We ran r2SCAN+rVV10 on a surface Cu atom (bonded to 7 Cu; level with the surface's top heavy atom; one of 12 alike) of clean Cu(110) surface and found that its min. Cu-Cu bond distance is 2.45 Å and its Cu-Cu bond length (max) is 2.52 Å.
When the 12 O atoms (those within 4 Å of the defect) at interstitial H (charge -1; as H on metal; nearest metals In at 2.0 Å, In at 2.0 Å, Zn at 2.4 Å, Zn at 2.8 Å and In at 3.6 Å) in amorphous oxide with a metal composition of In:Ga:Zn = 5:1:3 is calculated with r²SCAN (remark: not checked against measurements; a learned potential made the glass; usually not the lowest form at this charge; without the cell's charged background, about 0.2 eV higher per unit of positive charge), the average defect-induced change in the initial-state O 1s binding energy of the same atoms is 0.04 eV.
When the gas-phase electron-impact dissociative ionization FeI2(CO)4 + e⁻ → I⁺ + FeI(CO)4 + 2e⁻ is calculated with ωB97M-V//ωB97X-D3(BJ) (remark: not checked against measurements; includes a large, rough spin-orbit shift), the thermodynamic threshold energy at 0 K is 12.04 eV.
When gas-phase silyl group transfer between ScBr3 and Si2H6 producing Sc(SiH3)Br2 and SiH3Br is calculated with transition-state theory with Eckart tunneling on r2SCAN-D4//ωB97X-D3(BJ) (remark: not checked against measurements), the common logarithm of the high-pressure limiting rate coefficient in cm³ molecule⁻¹ s⁻¹ at 100 °C is -28.7, the common logarithm of the high-pressure limiting rate coefficient in cm³ molecule⁻¹ s⁻¹ at 200 °C is -24.8, the common logarithm of the high-pressure limiting rate coefficient in cm³ molecule⁻¹ s⁻¹ at 300 °C is -22.8 and the common logarithm of the high-pressure limiting rate coefficient in cm³ molecule⁻¹ s⁻¹ at 400 °C is -21.4.
When one Mg atom on free-standing graphene with a four-atom hole (one C and its three neighbours) whose 6 rim atoms each carry one H (at the transition state for passing through) is calculated with r2SCAN+rVV10, the distance of the atom from the monolayer mid-plane is 0.01 Å, the Bader charge of Mg is 1.66 e, the Hirshfeld atomic spin moment, Mg is 0.00 Bohr magnetons, the spin moment of the whole cell (N↑ − N↓) is 0 Bohr magnetons, the d_min(Mg–C) is 2.12 Å and the energy penalty for distorting the sheet is 1.49 eV.
We ran PBE0-D3(BJ)//ωB97X-D3(BJ) on the gas-phase formation of WCl5I and SiH2ClI from WCl6 and SiH2I2 via ligand exchange (remark: not checked against measurements) and found that its molar reaction enthalpy Δ_rH at T = 298 K is -3.6 kJ/mol.
When O interstitial in amorphous In-Ga-Zn-O (In:Ga:Zn = 2:1:2) (at a site where it rests at charge 0 as a peroxide ion, with O bonded to Ga at 1.88 Å, Zn at 2.01 Å, and O bonded to In at 2.12 Å, Zn at 2.16 Å, In at 2.50 Å, Fermi level at the conduction band minimum, against ½O2) is calculated with r²SCAN (remark: a learned potential made the glass; not checked against measurements, and a related check on crystals missed; a single hole may be bound too weakly; one site in one model), the defect formation energy E^f[X^q] for q = -1 is 0.32 eV.
When an O atom (bonded to 3 Ga; 3.68 Å from the defect) at an O vacancy holding two H (charge 0; as two H on metals; the missing O was bonded to 3 Ga; nearest metals Ga at 1.7 Å, Ga at 1.9 Å, Ga at 2.1 Å, Ga at 2.9 Å and Ga at 3.2 Å) in Ga2O3 in the amorphous state is calculated with r²SCAN (remark: not checked against measurements; a learned potential made the glass; with the core hole its sign may differ), the O 1s XPS binding energy shift (initial-state approximation) referenced to the mean of all O sites in the defect-free film is 0.40 eV and the initial-state O 1s core-level shift (CLS) from the same atom's binding energy in the pristine structure is 0.00 eV.
We ran LDA on the 8-formula-unit CaTiO3 perovskite supercell with 4 Hf substituted for Ti (one SQS supercell relaxed to zero stress, P1 symmetry, pseudocubic a ≤ b ≤ c) (remark: not checked against measurements; includes local shifts around the defects) and found that its mean polar off-centring of titanium along the a axis is 0.051 Å, its mean polar off-centring of titanium along the b axis is 0.035 Å and its mean Ti polar displacement ⟨u_c⟩ is 0.053 Å.
When CH3N(CH3)CHCH2 adsorbed on Ni/Si-terminated NiSi(010) (axes b < a < c) is calculated with detailed balance with unit sticking on rev-vdW-DF2 (remark: this method missed its lab check on binding energies), the desorption rate constant at 200 °C, log10(k/s⁻¹) is -1.6, the desorption rate constant at 300 °C, log10(k/s⁻¹) is 2.1 and the desorption rate constant at 400 °C, log10(k/s⁻¹) is 4.6.
When the gas-phase reaction In(guan)3 → In(guan)2 + guan (guan: N,N'-diisopropyl-2-dimethylamidoguanidinato) is calculated with PBE0-D3(BJ), the In-N bond distance to the departing ligand in the reactant complex is 2.263 Å, the total Wiberg-Mayer bond index to the leaving ligand is 0.85, the q_Bader(leaving ligand) in the reactant is -0.60 e and the electronic bond dissociation energy without fragment relaxation is 397 kJ/mol.
We ran ωB97X-D3(BJ) on gaseous LuMe3 (name: trimethyllutetium) and found that its zero-point energy correction is 2.713 eV.